Relaxed structures from a DFT study of Ru(Me-amd)2 adsorbed on Al/Ru-terminated RuAl(110)

They can include metastable forms and reference structures, such as a clean host or a free molecule. Learned potentials proposed many of the starting structures, and made any amorphous part.

A slab (Al56C8H18N4Ru57), relaxed in rev-vdW-DF2 with the first 56 atoms held:
143
Lattice="14.6617 0 0 -4.8872 12.0953 0 0 0 25" pbc="T T F"
Al 3.665 0 6
Al 10.996 0 6
Ru 1.222 0.864 6
Ru 8.553 0.864 6
Al 6.109 1.728 6
Al 13.44 1.728 6
Ru 3.665 2.592 6
Ru 10.996 2.592 6
Al 1.222 3.456 6
Al 8.553 3.456 6
Ru -1.222 4.32 6
Ru 6.109 4.32 6
Al 3.665 5.184 6
Al 10.996 5.184 6
Ru 1.222 6.048 6
Ru 8.553 6.048 6
Al -1.222 6.912 6
Al 6.109 6.912 6
Ru 3.665 7.776 6
Ru 10.996 7.776 6
Al 1.222 8.639 6
Al 8.553 8.639 6
Ru -1.222 9.503 6
Ru 6.109 9.503 6
Al -3.665 10.367 6
Al 3.665 10.367 6
Ru 1.222 11.231 6
Ru 8.553 11.231 6
Al 0 0 8.116
Al 7.331 0 8.116
Ru 4.887 0.864 8.116
Ru 12.218 0.864 8.116
Al 2.444 1.728 8.116
Al 9.774 1.728 8.116
Ru 0 2.592 8.116
Ru 7.331 2.592 8.116
Al 4.887 3.456 8.116
Al 12.218 3.456 8.116
Ru 2.444 4.32 8.116
Ru 9.774 4.32 8.116
Al 0 5.184 8.116
Al 7.331 5.184 8.116
Ru -2.444 6.048 8.116
Ru 4.887 6.048 8.116
Al 2.444 6.912 8.116
Al 9.774 6.912 8.116
Ru 0 7.776 8.116
Ru 7.331 7.776 8.116
Al -2.444 8.639 8.116
Al 4.887 8.639 8.116
Ru 2.444 9.503 8.116
Ru 9.774 9.503 8.116
Al 0 10.367 8.116
Al 7.331 10.367 8.116
Ru -2.444 11.231 8.116
Ru 4.887 11.231 8.116
Al 3.7 0.018 10.173
Ru 1.239 0.873 10.21
Ru 8.553 0.854 10.206
Al 6.109 1.728 10.217
Al 13.44 1.728 10.198
Ru 3.665 2.601 10.206
Ru 10.979 2.583 10.21
Al 8.518 3.438 10.173
Al 1.222 3.472 10.213
Ru -1.234 4.331 10.216
Ru 6.081 4.314 10.192
Al 3.647 5.194 10.198
Al 10.992 5.169 10.182
Ru 8.541 6.04 10.234
Ru 1.207 6.073 10.244
Al 6.106 6.913 10.228
Ru 3.665 7.776 10.226
Ru 10.996 7.776 10.224
Al 1.225 8.638 10.228
Ru -1.21 9.511 10.234
Ru 6.124 9.478 10.244
Al -3.661 10.382 10.182
Al 3.684 10.357 10.198
Ru 1.25 11.236 10.192
Ru 8.565 11.22 10.216
Al 6.109 12.079 10.213
Al -1.217 6.922 10.281
Al 8.548 8.629 10.281
Ru 9.751 4.19 12.233
Ru -2.42 11.361 12.234
Al 7.311 0.029 12.344
Al 14.647 0.021 12.319
Ru 4.87 0.851 12.307
Ru 12.218 0.878 12.3
Ru 0 2.578 12.3
Ru 7.348 2.604 12.307
Al 4.907 3.427 12.344
Al 12.232 3.435 12.319
Ru 2.481 4.369 12.324
Al 0.028 5.137 12.303
Al 7.26 5.18 12.259
Ru 4.844 6.014 12.309
Al 9.787 6.8 12.257
Al -2.456 8.751 12.257
Ru 2.486 9.537 12.309
Al 0.071 10.371 12.259
Al 7.302 10.414 12.303
Ru 4.85 11.182 12.324
Al 9.769 1.633 12.353
Al 2.449 1.823 12.353
Ru 12.203 5.976 12.377
Al 2.387 6.977 12.351
Al 4.944 8.574 12.351
Ru 9.79 9.575 12.377
Ru -0.132 7.708 12.563
Ru 7.463 7.843 12.563
N 8.911 7.059 14.205
Ru 10.996 7.776 14.182
N -1.581 8.492 14.205
N -2.181 6.308 14.389
N 9.512 9.243 14.389
C -1.034 7.199 14.467
C 8.365 8.352 14.467
H 9.013 5.011 14.654
H -1.682 10.54 14.654
C 8.601 5.936 15.099
C -1.271 9.615 15.099
H 11.45 4.677 15.192
H 7.516 5.795 15.227
H -0.186 9.756 15.228
H -4.12 10.875 15.192
H -1.441 4.521 15.286
H 8.772 11.029 15.286
C 12.379 5.23 15.378
C 9.614 10.321 15.378
H 0.792 7.717 15.483
H 6.538 7.834 15.483
H 0.364 6.004 15.584
C -0.049 7.022 15.596
C 7.379 8.53 15.596
H 6.967 9.547 15.584
H 9.074 6.093 16.085
H -1.744 9.458 16.085
H 12.364 5.634 16.407
H 9.629 9.917 16.407
H -0.524 7.197 16.58
H 7.855 8.354 16.58

A slab (Al56C8H18N4Ru57), relaxed in rev-vdW-DF2 with the first 56 atoms held:
143
Lattice="14.6617 0 0 -4.8872 12.0953 0 0 0 25" pbc="T T F"
Al 3.665 0 6
Al 10.996 0 6
Ru 1.222 0.864 6
Ru 8.553 0.864 6
Al 6.109 1.728 6
Al 13.44 1.728 6
Ru 3.665 2.592 6
Ru 10.996 2.592 6
Al 1.222 3.456 6
Al 8.553 3.456 6
Ru -1.222 4.32 6
Ru 6.109 4.32 6
Al 3.665 5.184 6
Al 10.996 5.184 6
Ru 1.222 6.048 6
Ru 8.553 6.048 6
Al -1.222 6.912 6
Al 6.109 6.912 6
Ru 3.665 7.776 6
Ru 10.996 7.776 6
Al 1.222 8.639 6
Al 8.553 8.639 6
Ru -1.222 9.503 6
Ru 6.109 9.503 6
Al -3.665 10.367 6
Al 3.665 10.367 6
Ru 1.222 11.231 6
Ru 8.553 11.231 6
Al 0 0 8.116
Al 7.331 0 8.116
Ru 4.887 0.864 8.116
Ru 12.218 0.864 8.116
Al 2.444 1.728 8.116
Al 9.774 1.728 8.116
Ru 0 2.592 8.116
Ru 7.331 2.592 8.116
Al 4.887 3.456 8.116
Al 12.218 3.456 8.116
Ru 2.444 4.32 8.116
Ru 9.774 4.32 8.116
Al 0 5.184 8.116
Al 7.331 5.184 8.116
Ru -2.444 6.048 8.116
Ru 4.887 6.048 8.116
Al 2.444 6.912 8.116
Al 9.774 6.912 8.116
Ru 0 7.776 8.116
Ru 7.331 7.776 8.116
Al -2.444 8.639 8.116
Al 4.887 8.639 8.116
Ru 2.444 9.503 8.116
Ru 9.774 9.503 8.116
Al 0 10.367 8.116
Al 7.331 10.367 8.116
Ru -2.444 11.231 8.116
Ru 4.887 11.231 8.116
Al 3.673 0.003 10.206
Al 11.004 0.003 10.192
Ru 1.221 0.865 10.226
Ru 8.553 0.863 10.226
Al 6.101 1.725 10.206
Al 13.432 1.725 10.192
Ru 3.656 2.589 10.208
Ru 10.975 2.598 10.224
Al 8.548 3.448 10.232
Al 1.216 3.462 10.21
Ru -1.228 4.33 10.235
Ru 6.089 4.313 10.201
Al 3.65 5.181 10.219
Al 11.006 5.172 10.246
Ru 8.506 6.016 10.157
Ru 1.213 6.053 10.216
Ru 3.674 7.77 10.216
Ru 11.042 7.808 10.157
Al 1.237 8.642 10.22
Al 8.543 8.652 10.245
Ru -1.202 9.51 10.201
Ru 6.115 9.493 10.235
Al -3.661 10.376 10.232
Al 3.671 10.361 10.21
Ru 1.231 11.234 10.209
Ru 8.573 11.226 10.224
Al -1.223 6.897 10.251
Al 6.11 6.926 10.251
Al 9.774 6.912 11.923
Ru 4.887 0.864 12.32
Ru 12.218 0.864 12.298
Ru -0.006 2.543 12.292
Ru 7.287 2.588 12.297
Al 4.853 3.455 12.337
Al 12.223 3.451 12.275
Ru 2.405 4.311 12.318
Al -0.032 5.195 12.343
Al 7.317 5.159 12.293
Ru 4.87 6.024 12.306
Al 2.443 6.912 12.347
Ru 0.016 7.8 12.306
Al 4.919 8.629 12.343
Al -2.431 8.665 12.292
Ru 2.482 9.512 12.318
Al 0.034 10.368 12.337
Al 7.325 10.373 12.275
Ru -2.4 11.236 12.298
Ru 4.893 11.28 12.292
Al 7.327 0.004 12.353
Al 2.447 1.725 12.353
Al 9.758 1.804 12.364
Al 9.79 12.019 12.364
Ru 9.795 4.41 12.493
Ru 9.753 9.414 12.493
Ru 12.162 6.037 12.622
Ru 7.387 7.787 12.622
Ru 9.774 6.912 14.199
N 10.239 4.857 14.477
N 9.31 8.968 14.476
C 11.67 5.154 14.57
N 11.773 6.555 14.618
N 7.776 7.271 14.619
C 7.879 8.672 14.57
H 12.455 3.215 15.123
H 7.093 10.611 15.12
H 6.824 5.515 15.249
H -1.939 8.312 15.249
H -1.056 4.548 15.303
H 5.944 9.278 15.304
H 8.573 3.976 15.386
C 12.549 4.272 15.419
H -0.942 6.85 15.42
H 5.828 6.977 15.419
C 7 9.555 15.418
H -3.686 9.849 15.385
C 6.851 6.58 15.514
C -1.965 7.247 15.513
H 10.077 3.057 15.605
C 9.649 4.073 15.571
C 9.9 9.752 15.57
H 9.472 10.768 15.605
H 12.276 4.356 16.487
H 9.811 4.566 16.547
H 9.739 9.258 16.546
H 7.274 9.472 16.486
H 7.192 6.685 16.559
H -2.308 7.142 16.558

A slab (Al56C8H18N4Ru57), relaxed in rev-vdW-DF2 with the first 56 atoms held:
143
Lattice="14.6617 0 0 -4.8872 12.0953 0 0 0 25" pbc="T T F"
Al 3.665 0 6
Al 10.996 0 6
Ru 1.222 0.864 6
Ru 8.553 0.864 6
Al 6.109 1.728 6
Al 13.44 1.728 6
Ru 3.665 2.592 6
Ru 10.996 2.592 6
Al 1.222 3.456 6
Al 8.553 3.456 6
Ru -1.222 4.32 6
Ru 6.109 4.32 6
Al 3.665 5.184 6
Al 10.996 5.184 6
Ru 1.222 6.048 6
Ru 8.553 6.048 6
Al -1.222 6.912 6
Al 6.109 6.912 6
Ru 3.665 7.776 6
Ru 10.996 7.776 6
Al 1.222 8.639 6
Al 8.553 8.639 6
Ru -1.222 9.503 6
Ru 6.109 9.503 6
Al -3.665 10.367 6
Al 3.665 10.367 6
Ru 1.222 11.231 6
Ru 8.553 11.231 6
Al 0 0 8.116
Al 7.331 0 8.116
Ru 4.887 0.864 8.116
Ru 12.218 0.864 8.116
Al 2.444 1.728 8.116
Al 9.774 1.728 8.116
Ru 0 2.592 8.116
Ru 7.331 2.592 8.116
Al 4.887 3.456 8.116
Al 12.218 3.456 8.116
Ru 2.444 4.32 8.116
Ru 9.774 4.32 8.116
Al 0 5.184 8.116
Al 7.331 5.184 8.116
Ru -2.444 6.048 8.116
Ru 4.887 6.048 8.116
Al 2.444 6.912 8.116
Al 9.774 6.912 8.116
Ru 0 7.776 8.116
Ru 7.331 7.776 8.116
Al -2.444 8.639 8.116
Al 4.887 8.639 8.116
Ru 2.444 9.503 8.116
Ru 9.774 9.503 8.116
Al 0 10.367 8.116
Al 7.331 10.367 8.116
Ru -2.444 11.231 8.116
Ru 4.887 11.231 8.116
Al 10.992 0.002 10.19
Ru 1.209 0.863 10.209
Ru 8.543 0.87 10.228
Al 6.12 1.724 10.242
Al 13.427 1.733 10.21
Ru 3.649 2.581 10.199
Ru 10.989 2.606 10.228
Al 8.563 3.44 10.247
Al 1.21 3.455 10.221
Ru -1.228 4.327 10.221
Ru 6.059 4.29 10.153
Al 10.991 5.174 10.245
Ru 1.23 6.044 10.216
Ru 8.592 6.079 10.159
Al -1.203 6.917 10.213
Al 6.104 6.923 10.24
Ru 3.676 7.764 10.24
Ru 11.017 7.782 10.202
Al 1.229 8.635 10.207
Al 8.558 8.643 10.235
Ru -1.214 9.507 10.208
Ru 6.131 9.499 10.227
Al -3.66 10.373 10.203
Al 3.671 10.369 10.196
Ru 1.219 11.232 10.22
Ru 8.55 11.231 10.227
Al -1.234 12.09 10.205
Al 3.664 5.197 10.255
Al 7.319 5.168 11.933
Al 14.648 0.01 12.349
Al 7.312 0.056 12.342
Ru 12.188 0.817 12.299
Ru 4.829 0.862 12.29
Al 2.397 1.73 12.339
Al 9.766 1.748 12.31
Ru -0.051 2.592 12.314
Al 4.868 3.443 12.273
Ru 2.428 4.295 12.312
Ru -2.414 6.068 12.297
Al 2.478 6.894 12.346
Al 9.803 6.947 12.285
Ru 0.043 7.787 12.316
Al -2.403 8.637 12.337
Al 4.884 8.648 12.277
Ru 2.442 9.543 12.294
Ru 9.824 9.519 12.299
Al -0.01 10.375 12.349
Ru -2.458 11.231 12.32
Ru 4.906 11.23 12.295
Al 12.162 3.464 12.353
Al 0.011 5.188 12.354
Al 7.357 10.278 12.368
Ru 7.356 2.654 12.483
Ru 9.7 4.345 12.491
Ru 7.326 7.659 12.501
Ru 4.956 6.067 12.64
Ru 7.217 5.117 14.234
N 6.906 7.211 14.492
N 7.45 2.999 14.588
N 9.263 4.482 14.589
N 5.255 5.624 14.65
C 5.459 7.012 14.572
H 5.594 2.05 14.799
H 10.569 6.109 14.824
H 4.818 9.014 15.083
C 8.463 3.614 15.303
H 4.148 3.964 15.29
H 3.561 7.782 15.258
C 6.497 2.215 15.4
C 10.218 5.251 15.41
C 4.634 7.973 15.389
H 8.629 7.957 15.413
H 3.297 5.513 15.46
H 6.924 1.226 15.632
H 11.099 4.631 15.645
C 4.278 5.022 15.551
C 7.545 7.957 15.584
H 7.208 9.008 15.601
H 6.227 2.734 16.335
H 9.759 5.612 16.345
H 4.881 7.882 16.463
H 4.632 5.101 16.596
H 7.329 7.491 16.563
C 8.813 3.23 16.716
H 9.893 3.022 16.771
H 8.28 2.328 17.03
H 8.593 4.028 17.438

A slab (Al56C8H18N4Ru57), relaxed in rev-vdW-DF2 with the first 56 atoms held:
143
Lattice="14.6617 0 0 -4.8872 12.0953 0 0 0 25" pbc="T T F"
Al 3.665 0 6
Al 10.996 0 6
Ru 1.222 0.864 6
Ru 8.553 0.864 6
Al 6.109 1.728 6
Al 13.44 1.728 6
Ru 3.665 2.592 6
Ru 10.996 2.592 6
Al 1.222 3.456 6
Al 8.553 3.456 6
Ru -1.222 4.32 6
Ru 6.109 4.32 6
Al 3.665 5.184 6
Al 10.996 5.184 6
Ru 1.222 6.048 6
Ru 8.553 6.048 6
Al -1.222 6.912 6
Al 6.109 6.912 6
Ru 3.665 7.776 6
Ru 10.996 7.776 6
Al 1.222 8.639 6
Al 8.553 8.639 6
Ru -1.222 9.503 6
Ru 6.109 9.503 6
Al -3.665 10.367 6
Al 3.665 10.367 6
Ru 1.222 11.231 6
Ru 8.553 11.231 6
Al 0 0 8.116
Al 7.331 0 8.116
Ru 4.887 0.864 8.116
Ru 12.218 0.864 8.116
Al 2.444 1.728 8.116
Al 9.774 1.728 8.116
Ru 0 2.592 8.116
Ru 7.331 2.592 8.116
Al 4.887 3.456 8.116
Al 12.218 3.456 8.116
Ru 2.444 4.32 8.116
Ru 9.774 4.32 8.116
Al 0 5.184 8.116
Al 7.331 5.184 8.116
Ru -2.444 6.048 8.116
Ru 4.887 6.048 8.116
Al 2.444 6.912 8.116
Al 9.774 6.912 8.116
Ru 0 7.776 8.116
Ru 7.331 7.776 8.116
Al -2.444 8.639 8.116
Al 4.887 8.639 8.116
Ru 2.444 9.503 8.116
Ru 9.774 9.503 8.116
Al 0 10.367 8.116
Al 7.331 10.367 8.116
Ru -2.444 11.231 8.116
Ru 4.887 11.231 8.116
Al 3.666 0.003 10.194
Ru 1.23 0.86 10.209
Ru 8.565 0.868 10.204
Al 6.129 1.732 10.178
Al 13.438 1.725 10.203
Ru 3.674 2.597 10.21
Ru 10.99 2.579 10.206
Al 1.218 3.457 10.2
Al 8.55 3.46 10.214
Ru -1.234 4.313 10.202
Ru 6.107 4.321 10.209
Al 3.666 5.196 10.212
Al 10.975 5.166 10.2
Ru 8.533 6.048 10.197
Ru 1.21 6.059 10.222
Al -1.208 6.905 10.219
Al 6.098 6.912 10.204
Ru 3.667 7.791 10.204
Ru 10.987 7.764 10.204
Al 1.223 8.634 10.241
Al 8.563 8.655 10.234
Ru -1.197 9.511 10.247
Ru 6.118 9.501 10.213
Al 3.669 10.369 10.23
Ru 1.219 11.226 10.245
Ru 8.557 11.221 10.222
Al 6.115 12.085 10.193
Al -3.673 10.36 10.284
Ru 4.907 0.945 12.246
Al -2.45 8.536 12.18
Al 7.375 -0.001 12.311
Al 14.618 0.049 12.274
Ru 12.176 0.844 12.302
Al 2.425 1.747 12.319
Al 9.743 1.758 12.347
Ru -0.017 2.611 12.299
Ru 7.302 2.581 12.307
Al 12.191 3.403 12.343
Ru 2.439 4.301 12.297
Ru 9.76 4.33 12.309
Al 0.01 5.169 12.315
Al 7.331 5.167 12.345
Ru 12.208 5.957 12.266
Ru 4.903 6.08 12.318
Al 2.469 6.869 12.279
Al 9.747 6.91 12.276
Ru 7.317 7.747 12.301
Al 4.882 8.675 12.322
Ru 2.438 9.48 12.318
Al 7.379 10.32 12.332
Ru 4.941 11.266 12.31
Al 4.881 3.516 12.352
Al -0.01 10.44 12.434
Ru -2.461 11.302 12.408
Ru 0.046 7.701 12.592
Ru 9.839 9.58 12.568
Ru -1.676 9.43 14.245
N 0.428 9.931 14.324
N 10.894 8.96 14.397
N -2.925 11.068 14.407
C 0.766 8.512 14.483
C 10.492 10.302 14.517
N -0.443 7.821 14.632
H 10.697 6.949 14.948
H 2.861 8.717 14.975
H 0.504 11.866 15.11
H 3.172 0.48 15.206
H -1.548 6.145 15.219
H 2.216 7.083 15.221
H 1.431 0.84 15.285
C 10.377 7.939 15.31
C 1.975 8.152 15.307
C 2.186 0.039 15.39
H 0.212 5.95 15.413
H 9.276 7.944 15.356
H 8.561 10.096 15.438
C 0.803 10.848 15.408
H 9.145 11.763 15.357
C -0.622 6.664 15.504
C 9.457 10.723 15.528
H 1.893 10.856 15.572
H 10.791 8.092 16.324
H 1.797 8.385 16.374
H 0.297 10.59 16.358
H -2.74 11.74 16.421
H -0.701 6.995 16.556
H 9.845 10.638 16.561
